Simulation summary

According to r2SCAN+rVV10 with HSE06 band edges, Ru on Al's site in AlSb (F-43m) (with the pure elements as reservoirs) (remark: not checked against measurements) has a ΔH_f (E_F = E_VBM + E_g/2) of 2.64 eV and an equilibrium charge state for a mid-gap Fermi level of 0.00 e.
According to HSE06, Sr_C in 3C-SiC (Δμ_i = 0 for all elements, relative to the elemental phases) (remark: not converged with the cell's size; not checked against measurements) has a ΔH_f (E_F = E_VBM + E_g/2) of 10.45 eV, an equilibrium charge state for a mid-gap Fermi level of 2 e and a formation energy E_f of the defect with charge +2 for a Fermi level at the top of the valence band of 8.22 eV.
At the r2SCAN+rVV10 with HSE06 band edges level, Si_Se in wurtzite CdSe (P63mc, no. 186) (Δμ_i = 0 for all elements, relative to the elemental phases) (remark: not checked against measurements) shows a ΔH_f (E_F = E_VBM + E_g/2) of 4.22 eV and an equilibrium charge state for a mid-gap Fermi level of 0.00 e.
At the r2SCAN+rVV10 with HSE06 band edges level, Na_As in monoclinic As2Se3 (Wyckoff site 4e with 3 Se neighbors at an average distance of 2.42 Å, chemical potentials set to those of the pure elements) (remark: not converged with the cell's size; not checked against measurements) shows a ΔH_f (E_F = E_VBM + E_g/2) of -0.84 eV and an equilibrium charge state for a mid-gap Fermi level of 0.00 e.
At the HSE06 level, Cd_Pb in ZrPbO3 (Pbam, no. 55) (4h position coordinated to 8 O (mean distance 2.73 Å), μ_i referenced to the elemental phases) (remark: not checked against measurements) shows a ΔH_f (E_F = E_VBM + E_g/2) of 0.56 eV, an equilibrium charge state for a mid-gap Fermi level of 0.00 e, a formation energy E_f of the defect with charge +2 for a Fermi level at the top of the valence band of -0.38 eV, a formation energy E_f of the defect with charge 0 for a Fermi level at the top of the valence band of 0.56 eV and a formation energy E_f of the defect with charge -2 for a Fermi level at the top of the valence band of 6.79 eV.
At the rev-vdW-DF2 with HSE06 band edges level, Pd_In in zinc-blende InAs (Δμ_i = 0 for all elements, relative to the elemental phases) (remark: a lower state may be missing; not checked against measurements) shows a ΔH_f (E_F = E_VBM + E_g/2) of 1.37 eV and an equilibrium charge state for a mid-gap Fermi level of 0.00 e.
According to rev-vdW-DF2 with HSE06 band edges, As_Se in α-GeSe (Δμ_i = 0 for all elements, relative to the elemental phases) (remark: not checked against measurements) has a ΔH_f (E_F = E_VBM + E_g/2) of 0.89 eV and an equilibrium charge state for a mid-gap Fermi level of -1 e.
According to r2SCAN with HSE06 band edges, Re on Ta's site in B-Ta2O5 (C2/c) (in the growth that favours it most, with chemical potentials relative to the elements of -0.71 eV for Re and -5.53 eV for Ta) (remark: not checked against measurements) has a ΔH_f (E_F = E_VBM + E_g/2) of 0.21 eV.
At the HSE06 level, Mg_i in zircon-type HfSiO4 (Δμ_i = 0 for all elements, relative to the elemental phases) (remark: a lower state may be missing; not checked against measurements) shows a ΔH_f (E_F = E_VBM + E_g/2) of 0.59 eV, an equilibrium charge state for a mid-gap Fermi level of 2 e, a formation energy E_f of the defect with charge +2 for a Fermi level at the top of the valence band of -6.62 eV and a formation energy E_f of the defect with charge 0 for a Fermi level at the top of the valence band of 4.12 eV.
According to r2SCAN with HSE06 band edges, Ni_i in ordered Ga0.125Al0.875N (Cm, no. 8) (ordered structure, atoms exchanged with the bulk elements) (remark: a lower state may be missing; not checked against measurements) has a ΔH_f (E_F = E_VBM + E_g/2) of 5.12 eV and an equilibrium charge state for a mid-gap Fermi level of 0.00 e.
According to rev-vdW-DF2 with HSE06 band edges, Cr_Si in ordered Ge0.25Si0.75 (P-4m2, no. 115) (ordered alloy, Wyckoff 2g, site coordination 2 Si + 2 Ge, d_avg = 2.38 Å, all Δμ = 0 vs. the pure elements) (remark: not checked against measurements) has a ΔH_f (E_F = E_VBM + E_g/2) of 2.27 eV and an equilibrium charge state for a mid-gap Fermi level of 0.00 e.
At the r2SCAN with HSE06 band edges level, F on S's site in zinc-blende CdS (F-43m) (with the pure elements as reservoirs) (remark: not checked against measurements) shows a ΔH_f (E_F = E_VBM + E_g/2) of -1.78 eV and an equilibrium charge state for a mid-gap Fermi level of 1 e.
According to HSE06, Bi_Zr in zircon (ZrSiO4) (Δμ_i = 0 for all elements, relative to the elemental phases) (remark: a hybrid suits this metal reservoir poorly; not checked against measurements) has a ΔH_f (E_F = E_VBM + E_g/2) of 8.23 eV, an equilibrium charge state for a mid-gap Fermi level of -1 e, a formation energy E_f of the defect with charge +1 for a Fermi level at the top of the valence band of 7.76 eV, a formation energy E_f of the defect with charge 0 for a Fermi level at the top of the valence band of 9.54 eV and a formation energy E_f of the defect with charge -1 for a Fermi level at the top of the valence band of 11.46 eV.
At the r2SCAN with HSE06 band edges level, P_i in rutile TiO2 (Δμ_i = 0 for all elements, relative to the elemental phases) (remark: a lower state may be missing; an unsure finite-size correction; not checked against measurements) shows a ΔH_f (E_F = E_VBM + E_g/2) of -4.93 eV and an equilibrium charge state for a mid-gap Fermi level of 5 e.
According to rev-vdW-DF2 with HSE06 band edges, Br_O in MgO (Fm-3m, no. 225) (Δμ_i = 0 for all elements, relative to the elemental phases) (remark: not converged with the cell's size; not checked against measurements) has a ΔH_f (E_F = E_VBM + E_g/2) of 7.19 eV and an equilibrium charge state for a mid-gap Fermi level of 1 e.
According to rev-vdW-DF2 with HSE06 band edges, Si_La in bixbyite La2O3 (Wyckoff position 24d, 6 O neighbors, mean distance 2.45 Å, chemical potentials referenced to the elemental phases (Δμ_i = 0)) (remark: not checked against measurements) has a ΔH_f (E_F = E_VBM + E_g/2) of 2.75 eV and an equilibrium charge state for a mid-gap Fermi level of 1 e.
At the rev-vdW-DF2 with HSE06 band edges level, Ag_Ga in corundum-type Ga2O3 (Δμ_i = 0 for all elements, relative to the elemental phases) (remark: not checked against measurements) shows a ΔH_f (E_F = E_VBM + E_g/2) of 6.12 eV and an equilibrium charge state for a mid-gap Fermi level of 0.00 e.
At the HSE06 level, Li_Zn in zinc-blende ZnSe (Δμ_i = 0 for all elements, relative to the elemental phases) (remark: not checked against measurements) shows a ΔH_f (E_F = E_VBM + E_g/2) of -0.26 eV, an equilibrium charge state for a mid-gap Fermi level of -1 e and a formation energy E_f of the defect with charge -1 for a Fermi level at the top of the valence band of 0.95 eV.
At the HSE06 level, Na_i in sinoite (Si2ON2) (Δμ_i = 0 for all elements, relative to the elemental phases) (remark: a lower state may be missing; not checked against measurements) shows a ΔH_f (E_F = E_VBM + E_g/2) of -0.39 eV, an equilibrium charge state for a mid-gap Fermi level of 1 e and a formation energy E_f of the defect with charge +1 for a Fermi level at the top of the valence band of -3.69 eV.
At the r2SCAN with HSE06 band edges level, O_As in zinc-blende GaAs (Δμ_i = 0 for all elements, relative to the elemental phases) (remark: not checked against measurements) shows a ΔH_f (E_F = E_VBM + E_g/2) of -0.29 eV and an equilibrium charge state for a mid-gap Fermi level of 1 e.
At the rev-vdW-DF2 with HSE06 band edges level, Sr_Ge in zinc-blende Ge0.5Si0.5 (Δμ_i = 0 for all elements, relative to the elemental phases) (remark: not converged with the cell's size; not checked against measurements) shows a ΔH_f (E_F = E_VBM + E_g/2) of 2.58 eV and an equilibrium charge state for a mid-gap Fermi level of -1 e.
According to r2SCAN with HSE06 band edges, P_i in Al5Y3O12 garnet (Δμ_i = 0 for all elements, relative to the elemental phases) (remark: a lower state may be missing; an unsure finite-size correction; not checked against measurements) has a ΔH_f (E_F = E_VBM + E_g/2) of 4.38 eV and an equilibrium charge state for a mid-gap Fermi level of 3 e.
At the rev-vdW-DF2 with HSE06 band edges level, Si on Ge's site in alpha-GeTe (R3m) (with the pure elements as reservoirs) (remark: not checked against measurements) shows a ΔH_f (E_F = E_VBM + E_g/2) of 0.62 eV and an equilibrium charge state for a mid-gap Fermi level of 0.00 e.
According to r2SCAN with HSE06 band edges, Gd on Zr's site in HfZrO4 (Cmmm) (with the pure elements as reservoirs) (remark: the guest's 4f shell is frozen; not checked against measurements) has a ΔH_f (E_F = E_VBM + E_g/2) of 1.23 eV and an equilibrium charge state for a mid-gap Fermi level of -1 e.
At the HSE06 level, Gd_Zr in ZrO2 (P42/nmc, no. 137) (Δμ_i = 0 for all elements, relative to the elemental phases) (remark: a hybrid suits this metal reservoir poorly; the guest's 4f shell is frozen; not checked against measurements) shows a ΔH_f (E_F = E_VBM + E_g/2) of 1.00 eV, an equilibrium charge state for a mid-gap Fermi level of -1 e and a formation energy E_f of the defect with charge -1 for a Fermi level at the top of the valence band of 3.87 eV.
According to HSE06, interstitial H in ZnTe (F-43m) (with the pure elements as reservoirs) (remark: not checked against measurements) has a ΔH_f (E_F = E_VBM + E_g/2) of 1.66 eV, an equilibrium charge state for a mid-gap Fermi level of -1 e, a formation energy E_f of the defect with charge +1 for a Fermi level at the top of the valence band of 0.62 eV and a formation energy E_f of the defect with charge -1 for a Fermi level at the top of the valence band of 2.82 eV.
At the HSE06 level, Mg_Mo in 3R-MoS2 (R3m, no. 160) (Δμ_i = 0 for all elements, relative to the elemental phases) (remark: a lower state may be missing; a hybrid suits this metal reservoir poorly; not checked against measurements) shows a ΔH_f (E_F = E_VBM + E_g/2) of 3.39 eV, an equilibrium charge state for a mid-gap Fermi level of -1 e, a formation energy E_f of the defect with charge -1 for a Fermi level at the top of the valence band of 4.06 eV and a formation energy E_f of the defect with charge -2 for a Fermi level at the top of the valence band of 4.78 eV.
According to r2SCAN+rVV10 with HSE06 band edges, H_i in monoclinic As2Te3 (Δμ_i = 0 for all elements, relative to the elemental phases) (remark: a lower state may be missing; not checked against measurements) has a ΔH_f (E_F = E_VBM + E_g/2) of 0.73 eV and an equilibrium charge state for a mid-gap Fermi level of 1 e.
According to r2SCAN with HSE06 band edges, W_Al in ordered In0.125Al0.875N (Cm, no. 8) (chemically ordered alloy, 4b position with a first shell of 4 N at a mean radius of 1.90 Å, each μ fixed at its elemental-phase value) (remark: not checked against measurements) has a ΔH_f (E_F = E_VBM + E_g/2) of 4.57 eV and an equilibrium charge state for a mid-gap Fermi level of 2 e.
According to r2SCAN with HSE06 band edges, Bi_Si in diamond cubic Si (Fd-3m, no. 227) (Δμ_i = 0 for all elements, relative to the elemental phases) (remark: not checked against measurements) has a ΔH_f (E_F = E_VBM + E_g/2) of 1.43 eV and an equilibrium charge state for a mid-gap Fermi level of 1 e.
According to rev-vdW-DF2 with HSE06 band edges, Cl on N's site in Si2CN4 (Aea2) (on the 8b site with 1 C neighbours at a mean 1.21 Å, with the pure elements as reservoirs) (remark: not converged with the cell's size; not checked against measurements) has a ΔH_f (E_F = E_VBM + E_g/2) of 1.04 eV and an equilibrium charge state for a mid-gap Fermi level of 0.00 e.
At the r2SCAN with HSE06 band edges level, In_Sc in cubic Sc2O3 (Wyckoff 8a site with 6 O neighbours, mean distance 2.12 Å, chemical potentials set to the elemental phases) (remark: not checked against measurements) shows a ΔH_f (E_F = E_VBM + E_g/2) of 5.26 eV and an equilibrium charge state for a mid-gap Fermi level of 0.00 e.